First-principles data

When a tetragonal NbPd7(1 0 0) slab (I4/mmm, No. 139) (5.9 Å film) is calculated with vdW-DF3-opt1, the N(E) within ~0.2 eV of EF is 0.911 states/eV per atom.

When a tetragonal TiGa2(0 0 1) slab (I4_1/amd, No. 141) (12.1 Å film) is calculated with vdW-DF-cx, the N(E) within ~0.2 eV of EF is 0.420 states/eV per atom.

We ran r2SCAN on a monoclinic Mn2Fe3Pd(0 1 0) slab (C2/m, No. 12) (3.5 Å film) and found that its N(E) within ~0.2 eV of EF is 0.543 states/eV per atom, its spin polarisation near the Fermi level is -53.50 % and its maximum local spin moment is 3.953 Bohr magnetons.

When half-Heusler ErNiSb (F-43m) is calculated with PBEsol, the N(E) within ~0.2 eV of EF is 2.609 states/eV per atom, the avg. Fermi velocity vF is 0.533 10⁵ m/s, the spin polarisation near the Fermi level is -92.55 % and the maximum local spin moment is 2.658 Bohr magnetons.

When the (001) surface of HfTa6Mo2 (C2/m) (9.4 Å film) is calculated with r2SCAN, the N(E) within ~0.2 eV of EF is 0.858 states/eV per atom.

When an orthorhombic In2BiTe(0 0 1) slab (Cmcm, No. 63) (15.3 Å film) is calculated with HSE06, the N(E) within ~0.2 eV of EF is 0.196 states/eV per atom.

When a monoclinic RhBi2(0 1 0) slab (P2_1/c, No. 14) (13.6 Å film) is calculated with WC, the N(E) within ~0.2 eV of EF is 0.472 states/eV per atom.

When a tetragonal Ti2Ge(1 0 1) slab (I4/mcm, No. 140) (3.9 Å film) is calculated with HISS, the N(E) within ~0.2 eV of EF is 0.420 states/eV per atom.

When the (010) surface of La3Pd3Ge (Imm2) (10.8 Å film) is calculated with HSE06, the N(E) within ~0.2 eV of EF is 0.504 states/eV per atom.

We ran HSE06 on the (100) surface of Sc2CoAl4Ge2 (I4/mmm) (8.0 Å film) and found that its N(E) within ~0.2 eV of EF is 0.444 states/eV per atom.

We ran OFR2 on the (100) surface of Ga2Al3O8 (C2/m) (13.5 Å film) and found that its N(E) within ~0.2 eV of EF is 0.570 states/eV per atom.

We ran HSE06 on a cubic HfRuFeGa(1 1 0) slab (F-43m, No. 216) (8.6 Å film) (remark: doubtful: the cells may be in different spin or electronic states, so their differences needn't come from the stated change) and found that its N(E) within ~0.2 eV of EF is 0.193 states/eV per atom, its spin polarisation near the Fermi level is 87.42 % and its maximum local spin moment is 3.115 Bohr magnetons.

When an orthorhombic Rh3In(1 0 0) slab (Pmmn, No. 59) (6.8 Å film) is calculated with LDA, the N(E) within ~0.2 eV of EF is 1.366 states/eV per atom.

When a hexagonal NbIrIn(10-10) slab (P-62m, No. 189) (6.7 Å film) is calculated with LDA, the N(E) within ~0.2 eV of EF is 0.878 states/eV per atom.

We ran r2SCAN on a trigonal Co4Pd(10-11) slab (P-3m1, No. 164) (8.8 Å film) and found that its N(E) within ~0.2 eV of EF is 0.764 states/eV per atom, its spin polarisation near the Fermi level is -65.02 % and its maximum local spin moment is 2.116 Bohr magnetons.

When a tetragonal Cu3In(1 0 0) slab (I4/mmm, No. 139) (7.6 Å film) is calculated with r2SCAN (remark: doubtful), the N(E) within ~0.2 eV of EF is 0.312 states/eV per atom.

We ran r2SCAN+SOC on a cubic ScZrZn2(1 1 0) slab (Fm-3m, No. 225) (11.6 Å film) and found that its N(E) within ~0.2 eV of EF is 0.841 states/eV per atom.

When a monoclinic Sc6SeS5(0 1 0) slab (C2/m, No. 12) (5.5 Å film) is calculated with r2SCAN, the N(E) within ~0.2 eV of EF is 0.656 states/eV per atom.

When a FeB-type titanium monosilicide(1 1 0) slab (Pnma, No. 62) (4.7 Å film) is calculated with PBEsol, the N(E) within ~0.2 eV of EF is 0.882 states/eV per atom.

We ran MGGAC on a cubic Ca8Rh(1 1 1) slab (Fm-3m, No. 225) (6.4 Å film) (remark: doubtful) and found that its N(E) within ~0.2 eV of EF is 0.793 states/eV per atom.

We ran r2SCAN on a tetragonal La3Ag2Zn(1 1 0) slab (P4/mmm, No. 123) (7.9 Å film) and found that its N(E) within ~0.2 eV of EF is 0.990 states/eV per atom.

We ran r2SCAN+rVV10 on a tetragonal RhPdZnGa(1 1 0) slab (P4mm, No. 99) (6.4 Å film) and found that its N(E) within ~0.2 eV of EF is 0.343 states/eV per atom.

When the (10-10) surface of ScS (P63/mmc) (9.2 Å film) is calculated with rev-vdW-DF2, the N(E) within ~0.2 eV of EF is 0.657 states/eV per atom.

When a tetragonal Ba2SrZn(1 1 0) slab (P4mm, No. 99) (11.4 Å film) is calculated with PBEsol, the N(E) within ~0.2 eV of EF is 1.307 states/eV per atom.